With PBEsol, we obtain for SiO2 (P6222) (+1.5% uniaxial strain along [1-100]) a lattice constant a of 5.141 Å, a lattice constant c of 5.522 Å, a density of 2.388 g/cm³, a mean distance to the nearest neighbour of 1.618 Å, a shortest distance from Si to its first shell of neighbours of 1.617 Å and a longest distance from Si to its first shell of neighbours of 1.620 Å. In the lab, unstrained SiO2 (high quartz (hexagonal, called α in source), P6222) shows a density of 2.533 g/cm³ (high-temperature form). In the lab, unstrained SiO2 (high quartz, P6222) shows a = 4.999, c = 5.457 Å (high-temperature form).
With PET-OMAD-S (machine-learned potential), we obtain for half-Heusler LuPtBi (F-43m) a volume of 23.8 Å³/atom.
Calculations on trigonal In$_{2}$GaSb$_{3}$ (P3m1, no. 156) with PBE+D3 yield a bulk modulus of 43 GPa.
With PET-OMat-S (machine-learned potential), we obtain for antiperovskite Sc3InN (Pm-3m) a shear modulus (Hill average) of 83.41 GPa, a Young's modulus (Hill average) of 197.7 GPa, an elastic constant C11 of 209.8 GPa, an elastic constant C12 of 51.85 GPa, an elastic constant C44 of 86.52 GPa and a Poisson's ratio (Hill average) of 0.185.
Calculations on orthorhombic GaAl$_{3}$As$_{3}$Sb (Ima2, no. 46) with PBEsol yield a mean electron effective mass of 0.14 m_e.
With MEAM (force field), we obtain for δ-Pd$_{2}$Al$_{3}$ ((11$\bar{2}$0) plane strained biaxially by +1.5%) a volume of 15.0 Å³/atom.
With PET-OMAD-S (machine-learned potential), we obtain for cubic Na$_{2}$HgSn (F$\bar{4}$3m, no. 216) a lowest optical phonon at the zone centre (negative if imaginary) of 71.54 cm⁻¹.
Calculations on monoclinic Sb$_{2}$RuAlO$_{6}$ (C2/m, no. 12) (external pressure of 12 GPa) with LDA yield a net magnetic moment of 0.00 μB/atom.